When Bi at the (530)[001] Σ17 symmetric tilt GB in bcc Mo (solute swapped for a Mo atom 0.5 Å from the plane of the boundary, one per 0.87 nm² of boundary area) is calculated with DFT-r2SCAN (remark: this method missed its lab check), the impurity segregation energy with respect to the substitutional position in bulk Mo (negative = attractive) is -0.69 eV.